LAK on r2SCAN geometries predicts that an O atom (bonded to 1 In, 2 Ga and 1 Zn; 3.41 Å from the defect) at an O vacancy (charge +2; the missing O was bonded to 3 In; nearest metals In at 2.3 Å, In at 2.4 Å, In at 2.7 Å, Ga at 3.0 Å and Zn at 3.1 Å) in amorphous In-Ga-Zn oxide (In:Ga:Zn = 4:2:3) (remark: such values missed their lab check; a learned potential made the glass; includes a lasting rearrangement of the glass) has an electric quadrupole coupling constant C_Q of the O-17 nucleus of -1.30 MHz. PBE0-D3(BJ)//ωB97X-D3(BJ) gives the gas-phase dissociation SiH3(SiMe3) → SiH2(SiMe3) + H (remark: not checked against measurements) a BDE(0 K) of 3.56 eV. r2SCAN with HSE06 band edges predicts that the Mg interstitial (Mg_i) in sinoite (disilicon dinitride oxide) (μ_i = μ_i(pure element) for every species) (remark: a lower state may be missing; an unsure finite-size correction; not checked against measurements) has a midgap formation energy of 1.14 eV and a thermodynamically stable charge state at E_F = E_VBM + E_g/2 of 2 e. TASK on r2SCAN geometries gives SiGe (space group F-43m) doped with 3.7×10²⁰ cm⁻³ In occupying 1.56% of the Si sublattice (atomically ordered alloy, neutral dopants on a regular lattice, r2SCAN cell of the dopant-free crystal, SOC off) (remark: the same calculation in HSE06 missed its lab check) a hole optical effective mass of 0.293 m₀ and an unscreened plasma frequency of 1.31 eV.